{"compound": "Ga5AlP5N", "space_group": "Cm", "method": "PBEsol", "energy of mixing from Ga5AlN6 and Ga5AlP6 in the Cm structure [meV/atom]": 80.19}
{"compound": "Ga5AlPN5", "space_group": "Cm", "method": "PBEsol", "energy of mixing from Ga5AlN6 and Ga5AlP6 in the Cm structure [meV/atom]": 137.0}